[vdW-DF-cx] HfZrTiPtS8 (space group P2/m) (remark: doubtful: it includes the strain energy of another functional's geometry): mixing energy relative to Zr2TiPtS8 and Hf2TiPtS8 in the P2/m structure = 0.320 meV/atom